First-principles data

compound, space group, system, functional, density of states within about 0.4 eV of the Fermi level [states/eV per atom]
Cu₇Al, "Fm3̄m, No. 225", "neutral antisite Al on the Cu sublattice (AlCu) (next to 2 Al and 10 Cu), 32-atom cell", LDA, 0.293